First-principles data

Ru(0001) surface with a 1/4 ML p(2×2) oxygen adlayer in hcp hollow sites, surface Ru atom (bonded to O and 9 Ru, and to Cl of the adsorbate; 1.1 Å below the adsorbate-free surface's top heavy atom; one of 2 alike) beside the adsorbed product of the step MoO2Cl2 → MoO2Cl* + Cl*, coverage 0.99 per nm²; r2SCAN+rVV10 (remark: the product may have lower forms); length of the Ru–O bond 2.02 Å; length of the shortest ruthenium–ruthenium bond 2.61 Å; longest Ru-Ru bond distance 2.83 Å; Ru–Cl(ads) bond length 2.48 Å